When hydrogen interstitial defect in a-In-Sn-O, In/Sn = 9/1 (charge -1, as a hydroxyl whose O is bonded to In at 2.14 Å, In at 2.35 Å, In at 2.45 Å, with the next O 1.73 Å from H) is calculated with r2SCAN (remark: a learned potential made the glass; this method's wavenumbers just missed their lab check), the harmonic O-H stretch wavenumber is 3286 cm-1, the O-H bond length is 0.986 Å and the Bader charge of H is 0.60 e.

We ran r2SCAN on hydrogen interstitial defect in a-In-Nb-O, In/Nb = 5/1 (charge -1, as a hydroxyl whose O is bonded to Nb at 2.09 Å, In at 2.23 Å, with the next O 1.94 Å from H) (remark: a learned potential made the glass; this method's wavenumbers just missed their lab check) and found that its harmonic O-H stretch wavenumber is 3546 cm-1, its O-H bond length is 0.975 Å and its Bader charge of H is 0.60 e.

We ran r2SCAN on hydrogen interstitial defect in a-In-Ti-O, In/Ti = 5/1 (charge +1, as a hydroxyl whose O is bonded to In at 2.14 Å, In at 2.20 Å, In at 2.29 Å, with the next O 1.53 Å from H) (remark: a learned potential made the glass; this method's wavenumbers just missed their lab check) and found that its harmonic O-H stretch wavenumber is 2856 cm-1, its O-H bond length is 1.006 Å and its Bader charge of H is 0.64 e.